At the rev-vdW-DF2//r²SCAN+rVV10 level, the reaction ZrBr3* + F* + HBr(g) → ZrBr4* + HF(g) at a top Zr atom (originally bonded to 6 F; already out on the surface, 6.4 Å from its lattice site) on F-covered monoclinic ZrO2(-111), 18.0 F atoms/nm² (in a rebuilt form of the surface, 1.33 nm² cell) (remark: not checked against measurements; a state may be metastable; the surface has many rebuilt forms, and lower ones may exist; the surface is metastable, as it has a lower form) shows a ligand-uptake reaction energy of 0.49 eV.